First-principles data

- amorphous SiO₂ with 4.1 Si-CH₃ groups/nm², reaction Mo(CO)6 → Mo(CO)5* + CO, A = 1.45 nm² per cell: r2SCAN+rVV10 (remark: one patch of a glass that a learned potential made; the slab may have a lower form) Mo–O separation at the saddle point for the bond that forms 2.89 Å, Mo–C separation at the saddle point for the bond that breaks 3.12 Å, lower bound on ν_imag of the transition state 86 1/cm, ΔZPE‡ relative to the separated reactants -0.03 eV
- amorphous phase of Al₂O₃, reaction Al-O + H2S → Al-SH + H-O of one molecule with one Al-O bond, attack at the Al of one AlO5 unit, 1.82 Å bond taken as typical, leaving O shared by 3 Al at 118° and 132° to this bond: r2SCAN+rVV10 (remark: this method missed its lab check on reaction energies; a learned potential made the glass; other bonds change too; the search is unsure in glasses with a metal; the attacked bond doesn't fully break; includes a lasting rearrangement of the glass) reaction free energy (25 °C, 1 bar of each gas) 3.68 eV, reaction free energy (400 °C, 1 bar of each gas) 4.39 eV, reaction free energy (900 °C, 1 bar of each gas) 5.30 eV
- bare (111) face of copper, reaction HfCl4 → HfCl3* + Cl* at a full inhibitor layer of (dimethylamino)dimethyl(octyl)silane (bound by SiMe2(nOct)(NMe2) → SiC12H28N* + ½ H2; 1.3 per nm²), less one molecule per cell,, surface cell area 1.48 nm², p = 10 Pa: transition-state theory on rev-vdW-DF2//r2SCAN+rVV10 (remark: not checked against measurements; the product can fall back, so it assumes a further step that takes 1 s; with estimated vibrations) log10(r_net / s⁻¹) per site at 150 °C, competing reactions neglected -2.1, log10(r_net / s⁻¹) per site at 250 °C, competing reactions neglected -3.4, log10(r_net / s⁻¹) per site at 350 °C, competing reactions neglected -4.8
- amorphous phase of Hf₂Si₂O₅N₂, reaction Si-N + NH3 → Si-NH2 + H-N of one molecule with one Si-N bond, lowest value found among bonds of this type: rev-vdW-DF2 on r2SCAN+rVV10 geometries (remark: barely checked against measurements; a learned potential made the glass; probably about 0.2 eV too low, to judge by coupled cluster on molecules; the search is unsure in glasses with a metal; a higher saddle may lie on the way) energy of the activated complex relative to the free gas and the bare glass -0.01 eV
- Cl-doped amorphous In-Ga-O (one Cl_O, In:Ga = 1:5), on a host O site, original nearest neighbours Ga (1.87 Å), Ga (1.89 Å) and In (2.13 Å): hybrid DFT (HSE06) (remark: a learned potential made the glass; not checked against measurements; one site in one model; includes a lasting rearrangement of the glass) V_O filling energy per ½Cl₂ (charge 0 vacant, +1 occupied, ε_F at the CBM, negative if energy is released) -1.74 eV
- gas-phase ion-pair formation e⁻ + ZrCl4(PMe3) → ZrCl4⁻ + PMe3⁺ + e⁻: B2GP-PLYP-D3(BJ)//ωB97X-D3(BJ) (remark: not checked against measurements) 0 K thermochemical limit for the reaction 7.33 eV
- RhAl (Pm3̄m, No. 221), freestanding 0.84-nm-thick (110)-oriented thin film, 4-layer slab at 300 K, current in the [11̄0] direction: PBEsol + non-self-consistent spin-orbit coupling on rescaled r2SCAN geometries (remark: not checked against measurements) ballistic conductance per unit width G/W 4.26 G₀/nm, ballistic conductance per unit area 0.393 ×10¹⁵ S/m², ballistic conductance per unit area normalised by its bulk value 0.932, σ/σ_bulk (same constant τ) 0.754
- ZrO₂:(Sc,V) in the polar Pca2₁ phase, on 9.38% and 9.38% of cation sites respectively, σ = 0, single SQS configuration, Zr₂₆Sc₃V₃O₆₄: r2SCAN+rVV10 volume per cation 33.68 Å³, average anion off-centering along the polar direction, relative to the fluorite sites 0.233 Å
- low-density amorphous structure of InGaZnO₄ at 5.53 grams per cubic centimetre, O atom (bonded to 1 In, 1 Ga and 1 Zn; 3.53 Å from the defect) at an O vacancy (charge +2; the missing O was bonded to 2 In, 1 Ga and 1 Zn; nearest metals Zn at 2.2 Å, In at 2.5 Å, In at 2.6 Å, Ga at 3.0 Å and Ga at 3.3 Å): HSE06 on r2SCAN geometries (remark: such values missed their lab check; a learned potential made the glass; includes a lasting rearrangement of the glass) electric quadrupole coupling constant C_Q of the O-17 nucleus 5.78 MHz
- amorphous SiO₂ network averaging 1/6 OH group per Si atom (model stoichiometry Si₃₆O₇₅H₆), reaction Si-O + H2O → Si-OH + H-O of one molecule with one Si-O bond, at a typical Si–O–Si linkage of 171°, breaking bond 1.61 Å, target Si bonded to 4 O, leaving O to 2 Si: r2SCAN+rVV10 (remark: barely checked against measurements; the glass is a bond-switching model; probably about 0.2 eV too low, to judge by coupled cluster on molecules) energy of the activated complex relative to the free gas and the bare glass 1.15 eV, activation energy relative to the molecule's lowest-energy state next to the bond 1.61 eV
- vacant O site near the boundary between non-crystalline HfO₂ and non-crystalline SiO₂, 2.7 Å into the amorphous HfO2 from interface 1, total charge 0, reaction: the O vacancy + H2 → 2 H on its cations: hybrid DFT (HSE06) (remark: one path at one site in one model; an end point may not be fully relaxed; the path dips below its end; not checked against measurements) energy of the final state relative to the initial state -2.55 eV
- perovskite (CaTiO₃)_8 containing 2 substitutional Sn at Ti positions, single stress-free SQS, space group P21, pseudocubic axes a ≤ b ≤ c, single-domain response at 0 K and constant strain: DFT-LDA (remark: the same calculation in r2SCAN+rVV10 missed its lab check; the cell is polar, so this may be a frozen ferroelectric's response; r2SCAN+rVV10 overestimates undoped CaTiO3's permittivity) dielectric constant along b between fields of ±1 MV/cm 100, electric-field-induced polarisation in the b direction under 1 MV/cm 8.77 μC cm⁻², b-axis energy storage density (ESD) at 1 MV/cm 3.33 J/cm³
- reaction MoH2Cp2(g) + 5/6 (CH3)3CNH2(g) → Mo(s) + 7/3 cyclo[CH2CH2CH2CHCH](g) + 5/6 CH3CN(g): ωB97M(2) with measured sublimation enthalpies (remark: the same calculation in ωB97M-V missed its lab check) enthalpy change of the reaction at 298 K -0.02 eV
- gaseous AlOCl2⁺, singlet, rearranged, cation of: dichlorooxoaluminium: ωB97X-D3(BJ) Al–O separation 1.712 Å, smallest Al–Cl separation 1.996 Å
- gas-phase dissociation CdMe2 → CdMe + CH3: r2SCAN-D4//ωB97X-D3(BJ) (remark: not checked against measurements) dissociation energy at 0 K 2.43 eV
- Y-doped rutile TiO₂ with 2 Y replacing Ti and 1 O vacancy per 24 formula units, lowest-energy ordering found, stress-free lattice, symmetry P1, ideal rutile axes chosen so that a ≤ b, single domain, mechanically clamped response at 0 K: r2SCAN+rVV10 with PBEsol's Born charges and ε∞ (remark: this method missed its lab check; the rutile cell can't hold a distortion that may lower it; a very soft mode makes the permittivity uncertain along one axis; the cell is polar, so this may be a frozen ferroelectric's response; undoped rutile TiO2 comes out much too soft) avg. static dielectric constant κ 152, static relative permittivity along the a axis 79.4, static permittivity ε_b 90.2, static dielectric constant along c 288
- gas-phase ion-pair formation e⁻ + Al(C5Me5)Me2 → Al(C5Me5)Me⁺ + CH3⁻ + e⁻: r2SCAN-D4//ωB97X-D3(BJ) (remark: not checked against measurements) 0 K thermochemical limit for the reaction 7.81 eV
- bare (110) face of tungsten, reaction Et2S2 → C2H5S* + C2H5S* (Et2S2 = diethyl disulfide), A = 1.13 nm² per cell: optB88-vdW//r2SCAN+rVV10 (remark: not checked against measurements) ΔE_r for forming the adsorbed products from the non-interacting reactants, with the surface annealed -4.85 eV
- C (Fd-3m), interstitial Al, charge -1, no free-carrier scattering: PBEsol (partly with r2SCAN force constants) + T-matrix and Boltzmann transport (remark: the same calculation in r2SCAN missed its lab check on dopants that give free carriers; from a small supercell, whose images affect the defect strongly) κ_ph (T = 300 K, n_def = 1 × 10¹⁷ cm⁻³) 2290 W/m-K, κ_lat(300 K) at a defect concentration of 1×10¹⁸ cm⁻³ 2100 W/m-K, lattice thermal conductivity κ_l (300 K, 1e19 defects/cm³) 1320 W/m-K, phononic thermal conductivity at 300 K with 1 × 10²⁰ defects per cubic centimeter 512 W/m-K
- H-covered Si(110), reaction GeH3SiH3(g) + H* → SiH3* + GeH4(g) (exchange with a surface group; the molecule's Si atom gives one of its own H atoms to the leaving group, and takes the surface's) at a surface Si atom, 1.25 nm² cell: transition-state theory on HSE06-D3(BJ)//r2SCAN+rVV10 with a CCSD(T) cluster correction (remark: not checked against measurements) lg(r/s⁻¹) per vacant site for reaction from the gas phase at 400 °C and 1 Torr -11.2, lg(r/s⁻¹) per vacant site for reaction from the gas phase at 600 °C and 1 Torr -7.9, lg(r/s⁻¹) per vacant site for reaction from the gas phase at 800 °C and 1 Torr -5.9, lg(r/s⁻¹) per vacant site for reaction from the gas phase at 1000 °C and 1 Torr -4.4, log_10 k(400 °C) for barrier crossing by the adsorbed reactant (k in s⁻¹) -3.1, log_10 k(600 °C) for barrier crossing by the adsorbed reactant (k in s⁻¹) 0.5
- the reaction RuOF4* + Si(CH3)3* → RuOF3* + SiF(CH3)3* on Ru(0001): optB88-vdW//rev-vdW-DF2 (remark: the same calculation in rev-vdW-DF2 missed its lab check; no saddle, as the path falls straight to the products; further bonds break past the saddle) barrier along the proposed path, relative to the separately adsorbed reactants 0.18 eV
- Sr₂Cu₂O₅ (Pbam, No. 55), geometry optimized at the r²SCAN level, axis convention c < a < b: LAK + Boltzmann transport with a constant mean free path (remark: the same calculation in r2SCAN missed its lab check; it has a gap, or nearly one, in some functional, so may be no metal; the mean Hall coefficient's sign depends on the scattering that is assumed; so anisotropic that a polycrystal's value can lie far from the mean) ordinary low-field Hall coefficient R_H for B ∥ a at 295 K (negative for electrons) -31.1 ×10⁻¹⁰ m³/C, ordinary low-field Hall coefficient R_H for B ∥ b at 295 K (negative for electrons) -13.4 ×10⁻¹⁰ m³/C, initial slope dρ_H/dB of the ordinary Hall resistivity at 295 K for B ∥ c (negative if electron-like) 77.5 ×10⁻¹⁰ m³/C, orientation-averaged normal Hall coefficient at 295 K (low field, negative for n-type conduction) 11.0 ×10⁻¹⁰ m³/C
- first intermediate in the aqueous cleavage of the Al-N bond of Al(OH)2(H2O)-NHAl(OH)2(H2O) (a cluster model of AlN) by HF2⁻ with NH4⁺, 3 further explicit waters, etchant at 1 mol/L, its parts already together, a path on which the metal first binds the new group; at this point: with the bond whole and a new group other than water on the metal: B3LYP-D4/C-PCM Al-N bond distance (bond to the leaving group) 1.929 Å, new Al–F bond length 1.810 Å, bond angle between the newly attached and departing groups 93 degrees
- N adatom layer on the (111) face of platinum, in-plane cell area 1.29 nm²: rev-vdW-DF2 φ (coverage 5.4 nm⁻²) 6.13 eV, mean atoms-in-molecules (Bader) net charge per adsorbate at 5.4 per square nanometre -0.59 e, φ (coverage 7.0 nm⁻²) 6.27 eV, mean atoms-in-molecules (Bader) net charge per adsorbate at 7.0 per square nanometre -0.57 e, φ (coverage 9.3 nm⁻²) 6.49 eV, mean atoms-in-molecules (Bader) net charge per adsorbate at 9.3 per square nanometre -0.56 e